Simulation summary

[PET-OMAD-S (machine-learned potential)] SnCdCu2S2Se2 (C2, no. 5), under biaxial strain of +1.5% in the (001) plane: lowest zone-center optical phonon frequency (negative if imaginary) = 51.30 cm^-1
[DFT (PBEsol)] K2SiH6 (potassium hexahydridosilicate) (Fm-3m, no. 225): lowest zone-center optical phonon frequency (negative if imaginary) = 131.6 cm^-1